Calculated properties

r2SCAN meta-GGA run on Ta3BeB3 in Imm2, orthorhombic finished: shear elastic modulus = 230 GPa, elastic modulus (E) = 542 GPa
r2SCAN meta-GGA run on CaAu2Cd5 in Immm, orthorhombic finished: volume per atom = 22.4 A^3/atom
AFQMC on cohesion (with the RPA's size correction) run on Ga2AlAsS3 in Cm finished: AFQMC cohesive energy = 3.906 eV atom⁻¹, correlation share of E_coh = 40 %
r²SCAN+U run on Cu3SiO4 in P4/n, tetragonal finished: net magnetic moment μ = 0.00 μB/atom
r2SCAN meta-GGA run on PaO2 in Fm-3m finished: net magnetic moment μ = 0.00 μB/atom
r2SCAN meta-GGA run on Ca3Sn2O7 in Cmcm, orthorhombic finished: density = 4.95 g/cm³, formation energy ΔEcp relative to the most competing phases = 58 meV per atom, E_coh per atom = 5.30 eV atom⁻¹
r²SCAN+rVV10 run on La3Pt3Bi4 in I-43d, cubic finished: net magnetic moment μ = 0.00 μB/atom
r²SCAN+U run on LiCoAsO4 in Pnma, orthorhombic finished: density = 4.45 g/cm³, formation energy ΔEcp relative to the most competing phases = 6 meV per atom
HSE06 hybrid DFT run on TiV2O4 in C2/m, monoclinic finished: formation energy = -2.77 eV atom⁻¹
r2SCAN meta-GGA run on LiPrSb in Pnma, orthorhombic, (111) surface plane finished: E_surf = 0.84 J m⁻²
r2SCAN meta-GGA run on Ca2Si5N8 in Cc finished: volume per atom = 12.0 A^3/atom
r²SCAN+rVV10 run on ordered CdTe0.8S0.2 in P3m1, trigonal finished: calculated bandgap energy = 0.63 eV